Computed values

Calculations on HfTi₁₂Sn₃O₃₂(111̄) [C2, no. 5] with DFT-r2SCAN yield a surface energy per unit area of 1.31 J/m2.
Calculations on BiGe₃Te₆(203̄) [P2₁/m, no. 11] with r²SCAN+rVV10 yield a surface energy per unit area of 0.24 J/m2.
Calculations on Sc₂CoGe₂(001) [C2/m, no. 12] with DFT-r2SCAN yield a surface energy per unit area of 1.38 J/m2.
With DFT (LDA), we obtain for Hf₄N₅(001) [I4/m, no. 87] a surface energy per unit area of 1.54 J/m2.
Calculations on SrMg₂Ga₂N₄(110) [P4/m, no. 83] with DFT-r2SCAN yield a surface energy per unit area of 1.26 J/m2.
Calculations on the (110) surface of RbCdBr₃ (rubidium cadmium tribromide) [Pnma, no. 62] with r²SCAN+rVV10 yield a surface energy per unit area of 0.28 J/m2.
With DFT-r2SCAN, we obtain for the (10-13) surface of Hf3BN2 [P-3m1] a surface energy per unit area of 1.97 J/m2.
Calculations on MnCo₃(100) [Fm3̄m, no. 225] with DFT-r2SCAN yield a surface energy per unit area of 2.46 J/m2.
Calculations on U₂Ru₂Sn(201) [P4/mbm, no. 127] with DFT-r2SCAN yield a surface energy per unit area of 1.44 J/m2.
With DFT-r2SCAN, we obtain for the (100) surface of LiVO₃ (lithium metavanadate) [P1̄, no. 2] a surface energy per unit area of 0.32 J/m2.
Calculations on the (211) surface of HgAs2 [I4122] with r²SCAN+D4 yield a surface energy per unit area of 0.42 J/m2.
With DFT-r2SCAN, we obtain for zinc-blende GeSi(311) [F4̄3m, no. 216] (remark: may be polar) a surface energy per unit area of 1.53 J/m2.
Calculations on the (111) surface of LiNdSn2O6 [Pmc21] with DFT-r2SCAN yield a surface energy per unit area of 1.33 J/m2.
With DFT-r2SCAN, we obtain for the (11-20) surface of MgPt6Al8 [R-3] a surface energy per unit area of 1.53 J/m2.
Calculations on Ba₃CuGa₂(111) [C2/c, no. 15] with DFT-r2SCAN yield a surface energy per unit area of 0.54 J/m2.
With DFT-r2SCAN, we obtain for ZnTi₄N₃(101̄1) [P6₃/mmc, no. 194] a surface energy per unit area of 1.99 J/m2.